First-principles data

CaIrSn (#129) by r2SCAN+rVV10 -> Ir quadrupolar coupling magnitude 44.9 MHz, maximum iridium nuclear quadrupole resonance (NQR) frequency 22.5 MHz
Hf4AuAlN2 (P-6m2) by r²SCAN -> Au-site Vzz -53.4 ×10²¹ V/m², η of the EFG at Au 0.00, Au quadrupolar coupling magnitude 707 MHz, maximum gold nuclear quadrupole resonance (NQR) frequency 353 MHz
1L-GeBi₂Te₄/1L-tungsten diselenide by r2SCAN+rVV10 -> interfacial dipole step ΔV 0.017 eV
ThPtAl (#189) by r²SCAN -> η of the EFG at Th 0.22
ordered Ba₀.₇₅Sr₀.₂₅O (#65), point defect La_Ba, Wyckoff 4f, x = 0.25, y = 0.25, z = 0.5, most favourable chemical potentials for this defect by r2SCAN with HSE06 band edges (remark: further charges may be stable) -> defect formation energy E^f for a mid-gap Fermi level -1.70 eV
ScIrAl₅ (#123) by r²SCAN -> Ir-site Vzz 8.20 ×10²¹ V/m², η of the EFG at Ir 0.00
Mn₂Fe(PO₄)₃ (#15), T = 300 K by r2SCAN+U -> upper cut-off frequency enclosing 50% of the integrated spectral thermal conductivity κ(ω) for 100 nm grains 87 cm-1
bismuth indate (100) covered by ilmenite-type calcium stannate (101̄4) by r2SCAN+rVV10 with HSE06 band edges -> CBM of CaSnO₃ relative to BiInO₃ -0.43 eV
Zr₄AuC₂Bi (#187), 197Au Mössbauer resonance by r²SCAN -> Au Mössbauer ΔEQ -3.30 mm/s, Au-site Vzz -31.1 ×10²¹ V/m², η of the EFG at Au 0.00
Ag2U3S8 (C2/m) by r2SCAN+rVV10 shifted to the HSE06 gap -> n(0) 3.77, high-frequency dielectric constant 15.6, refractive index at 589 nm 3.21, birefringence Δn at long wavelengths 2.607, birefringence Δn at 589 nm 0.410, photon energy hν at the 1 per micron onset of direct absorption 0.42 eV
BaSn₂O₃ (#15), point defect Sb_Sn, under the most favorable growth conditions for the defect by r2SCAN with HSE06 band edges (remark: further charges may be stable) -> formation energy at the VBM for charge state +1 -0.14 eV
Mg0.938Ni0.062S (Fm-3m), random alloy by r²SCAN -> net magnetic spin moment μ_spin 0.00 Bohr magnetons per atom
γ-LiBO₂, point defect Cl_O, under the most favorable growth conditions for the defect by r2SCAN with HSE06 band edges -> formation energy at the VBM for charge state +1 -0.79 eV
Nb₂PtZn₃ (#194) by r²SCAN -> Pt-site Vzz 8.82 ×10²¹ V/m², η of the EFG at Pt 0.00
Ca₂IrSi (#38) by r²SCAN -> Ir-site Vzz -18.2 ×10²¹ V/m², η of the EFG at Ir 0.07, Ir quadrupolar coupling magnitude 360 MHz, maximum iridium nuclear quadrupole resonance (NQR) frequency 180 MHz
AgCuIn2Se4 (I-4) by HSE06 + spin-orbit coupling -> number density of carriers of each sign without doping at 600 K 7.9e+15 cm^-3